{"formula": "CsScSe2", "sg": "P6_3/mmc, hexagonal", "case": "(0001)-oriented surface", "xc": "r2SCAN+rVV10", "remark": "may be polar", "surface energy per unit area [J m-2]": 1.30}
{"formula": "HfTiTaC2N", "sg": "P6_3mc, hexagonal", "case": "(10-11)-oriented surface", "xc": "r²SCAN", "surface energy per unit area [J m-2]": 2.65}
{"formula": "Fe3Pt", "sg": "Pm-3n, cubic", "case": "(211)-oriented surface", "xc": "r²SCAN", "surface energy per unit area [J m-2]": 2.29}
{"formula": "1H-CaAlSi", "case": "(11-22)-oriented surface", "xc": "r²SCAN", "surface energy per unit area [J m-2]": 0.91}
{"formula": "TiTa6WP8", "sg": "Cmm2, orthorhombic", "case": "(110)-oriented surface", "xc": "r²SCAN", "surface energy per unit area [J m-2]": 2.32}
{"formula": "Mg2WMoN4", "sg": "Pm, monoclinic", "case": "(10-1)-oriented surface", "xc": "r²SCAN", "surface energy per unit area [J m-2]": 1.21}
{"formula": "CuSb", "sg": "Pmma", "case": "(001) surface", "xc": "r²SCAN", "surface energy per unit area [J m-2]": 0.07}
{"formula": "BaZr2N3", "sg": "P-3m1, trigonal", "case": "(01-12)-oriented surface", "xc": "r²SCAN", "surface energy per unit area [J m-2]": 0.99}
{"formula": "RbScAl4CTeSe5", "sg": "Cm, monoclinic", "case": "(10-1)-oriented surface", "xc": "r2SCAN+rVV10", "surface energy per unit area [J m-2]": 0.74}
{"formula": "WMoO6", "sg": "P2_1, monoclinic", "case": "(102)-oriented surface", "xc": "r2SCAN+U", "surface energy per unit area [J m-2]": 0.43}
{"formula": "Hg8Cd7PdO16", "sg": "P-1, triclinic", "case": "(120)-oriented surface", "xc": "r²SCAN", "surface energy per unit area [J m-2]": 0.46}
{"formula": "GaAl3Sb4", "sg": "Pmn2_1, orthorhombic", "case": "(010)-oriented surface", "xc": "r2SCAN+rVV10", "surface energy per unit area [J m-2]": 0.63}
{"formula": "Sr3Mg4ON4", "sg": "R-3m, rhombohedral", "case": "(01-15)-oriented surface", "xc": "r²SCAN", "surface energy per unit area [J m-2]": 0.99}
{"formula": "NaYNiGa3", "sg": "I-4m2", "case": "(001) surface, no spin", "xc": "r²SCAN", "surface energy per unit area [J m-2]": 0.25}
{"formula": "BiCu2SbS4", "sg": "Pmn21", "case": "(001) surface", "xc": "r2SCAN+D4", "surface energy per unit area [J m-2]": 0.40}
{"formula": "Cu11S9", "sg": "R3m", "case": "(0001) surface", "xc": "r²SCAN", "surface energy per unit area [J m-2]": 0.23}
{"formula": "SrCaAgIO6", "sg": "Pc", "case": "(011) surface", "xc": "r²SCAN", "remark": "may be polar", "surface energy per unit area [J m-2]": 0.86}
{"formula": "GdLuO3", "sg": "Pnma, orthorhombic", "case": "(021)-oriented surface", "xc": "r²SCAN", "surface energy per unit area [J m-2]": 1.46}
{"formula": "defect pyrochlore CsTaTeO6", "sg": "Imma, orthorhombic", "case": "(011)-oriented surface", "xc": "r²SCAN", "surface energy per unit area [J m-2]": 0.92}
{"formula": "Hf3Ge", "sg": "I-4, tetragonal", "case": "(100)-oriented surface", "xc": "r²SCAN", "surface energy per unit area [J m-2]": 1.98}
{"formula": "CsRb3Cd4Cl12", "sg": "Im-3, cubic", "case": "(211)-oriented surface", "xc": "r2SCAN+rVV10", "surface energy per unit area [J m-2]": 0.43}
{"formula": "InAl4N5", "sg": "P21", "case": "(20-1) surface", "xc": "r²SCAN", "surface energy per unit area [J m-2]": 2.16}
{"formula": "LaYSe3", "sg": "Cmcm", "case": "(011) surface", "xc": "r2SCAN+rVV10", "surface energy per unit area [J m-2]": 0.67}
{"formula": "Ti3Rh2Au2", "sg": "I4/mmm, tetragonal", "case": "(001)-oriented surface", "xc": "r²SCAN", "surface energy per unit area [J m-2]": 0.89}
{"formula": "AlWO4", "sg": "P21/c", "case": "(100) surface", "xc": "r2SCAN+U", "surface energy per unit area [J m-2]": 1.60}
{"formula": "K2W7S16", "sg": "Pc", "case": "(10-1) surface", "xc": "r2SCAN+rVV10", "remark": "may be polar", "surface energy per unit area [J m-2]": 0.68}
{"formula": "MgGa2SiN4", "sg": "I-42m, tetragonal", "case": "(110)-oriented surface", "xc": "r2SCAN+rVV10", "surface energy per unit area [J m-2]": 2.36}
{"formula": "rock-salt tin selenide", "sg": "Fm-3m, cubic", "case": "(100)-oriented surface", "xc": "r2SCAN+rVV10", "surface energy per unit area [J m-2]": 0.34}
{"formula": "zinc titanium nitride (ZnTiN2)", "sg": "P2_1, monoclinic", "case": "(10-1)-oriented surface", "xc": "r2SCAN+rVV10", "surface energy per unit area [J m-2]": 1.87}
{"formula": "Li3Al3Sb4", "sg": "P-42m, tetragonal", "case": "(110)-oriented surface", "xc": "r2SCAN+rVV10", "remark": "may be polar", "surface energy per unit area [J m-2]": 0.67}
{"formula": "ditungsten trinitride (W2N3)", "sg": "P6_3/mcm, hexagonal", "case": "(10-12)-oriented surface", "xc": "r²SCAN", "surface energy per unit area [J m-2]": 2.48}
{"formula": "silicon carbide (SiC)", "sg": "Pbam, orthorhombic", "case": "(100)-oriented surface", "experiment": "SiC (phase not stated): mean surface energy 2.8 J/m² (ceramic)", "xc": "r²SCAN", "surface energy per unit area [J m-2]": 3.42}